Computed values

Calculations on the etch step (*Si)GeBr3 + HF(g) + H2O(g) → *SiH + GeBr3F(g) + H2O(g) (HF breaking the last Ge-Si back bond, with H2O as the proton's relay) on Si(111), with one H on each top Si atom (1.15 nm² cell) with transition-state theory on r2SCAN+rVV10 (remark: this method missed its lab check on barriers) yield a log10 of the rate constant in s⁻¹ for reaction from the adsorbed state at 25 °C of -31.6, a log10 of the rate constant in s⁻¹ for reaction from the adsorbed state at 250 °C of -13.4 and a log10 of the rate constant in s⁻¹ for reaction from the adsorbed state at 600 °C of -3.7.
Calculations on the gas-phase dissociative ionization e⁻ + Cu(acac)(NH3) → Cu(acac) + NH3⁺ + 2 e⁻ (acac: acetylacetonato) with PBE0-D3(BJ)//ωB97X-D3(BJ) (remark: not checked against measurements) yield a thermochemical threshold at 0 K of 11.21 eV.
With ωB97M-V/SMD//B3LYP-D4, we obtain for Si-Si scission by H2O(l) (Si model cluster: Si(SiH3)2F-SiH3) (extra explicit H2O: 3, medium: pure water, mechanism: associative) (remark: this method missed its lab check) a ΔG‡(25 °C, largest rise from reactants or any earlier minimum) of 101.9 kJ mol⁻¹ and a log10(k_Eyring/s⁻¹) per bond at 25 °C in pure water of -5.1.
With ωB97M-V//ωB97X-D3(BJ), we obtain for gaseous PbH3 (name: lead trihydride) a contribution of lead 6p atomic orbitals to the molecular orbital that loses an electron on vertical ionization of 66 %, a contribution of hydrogen 1s atomic orbitals to the molecular orbital that loses an electron on vertical ionization of 18 %, a contribution of lead 6s atomic orbitals to the molecular orbital that loses an electron on vertical ionization of 12 % and an RMS radius of the orbital vacated by vertical ionization of 1.8 Å.
With transition-state theory with Eckart tunneling on PBE0-D3(BJ)//ωB97X-D3(BJ) (ωB97X-V for some structures), we obtain for the gas-phase abstraction Ni(tmeda)Cl2 + SiH3 → Ni(tmeda)Cl + SiH3Cl (tmeda: tetramethylethylenediamine) (remark: not checked against measurements; in ωB97M-V at 300 °C it's limited by collisions, so only an upper bound; overstated, as the saddle lies below the reactants) a log10 of the high-pressure-limit rate constant (cm³ molecule⁻¹ s⁻¹) at 100 °C of -9.4, a log10 of the high-pressure-limit rate constant (cm³ molecule⁻¹ s⁻¹) at 200 °C of -9.3, a log10 of the high-pressure-limit rate constant (cm³ molecule⁻¹ s⁻¹) at 300 °C of -9.3 and a log10 of the high-pressure-limit rate constant (cm³ molecule⁻¹ s⁻¹) at 400 °C of -9.3.
Calculations on a Ga atom (bonded to 4 O; 3.89 Å from the defect) (the higher in coupling of 2 such) at an O vacancy holding two H (charge 0; as two H on metals; the missing O was bonded to 4 In; nearest metals In at 1.9 Å, In at 2.2 Å, In at 2.4 Å, In at 2.4 Å and Ga at 3.4 Å) in amorphous In-Ga-Zn oxide (In:Ga:Zn = 3:1:2) with LAK on r2SCAN geometries (remark: such values missed their lab check; a learned potential made the glass) yield a nuclear quadrupole coupling constant C_Q of ⁷¹Ga of 21.0 MHz.
Calculations on SiBr3I adsorbed on Si-terminated hexagonal MoSi2(10-11) with r2SCAN+rVV10//rev-vdW-DF2 (remark: the same calculation in rev-vdW-DF2 missed its lab check) yield an adsorption energy, with more negative values meaning stronger binding of -0.62 eV and a ΔE_form (ref. HBr(g), SiH4(g), HI(g), H2(g)) of -3.65 eV.
With LAK on r2SCAN geometries, we obtain for an In atom (with a share of the trapped electrons; neighbours O at 2.10, 2.21, 2.27, 2.30 and 2.36 Å; nearest metal In at 2.75 Å; 2.64 Å from the defect) at interstitial H (charge -1; as a hydroxyl; nearest metals Zn at 2.6 Å, In at 2.6 Å, Zn at 3.0 Å, In at 3.0 Å and In at 3.2 Å) in amorphous In-Ga-Zn oxide (In:Ga:Zn = 5:1:3) (remark: such values missed their lab check, which had only other elements; a learned potential made the glass; it may ionize in a larger cell; metals trap two of the electrons, and in HSE06 such forms are almost never as stable as charge +1; includes a lasting rearrangement of the glass) a ¹¹⁵In quadrupolar coupling constant C_Q of -272 MHz and a η (EFG) of 0.58.